DFT results

HSE12 run on Mg₂SiO₄ (P-3m1, no. 164), +2.4% uniaxial strain along [1-100], other dimensions held finished: computed Eg = 7.0 eV [lab value: unstrained Mg2SiO4 (forsterite, Pnma): band gap 8.7 eV (300 K, normal-incidence specular reflectance)]
hybrid DFT (HSE06) run on RbKCa₂Sb₂ (P4mm, no. 99) (remark: doubtful) finished: direction-averaged hole mass mh (harmonic mean) = 2.049 mₑ
DFT (LDA) run on MgTa₂Se₆ (Imm2, no. 44) finished: computed Eg = 0.0 eV
DFT (PBEsol) run on Ir3WO8 (Immm) finished: net spin moment = 0.1 μB per atom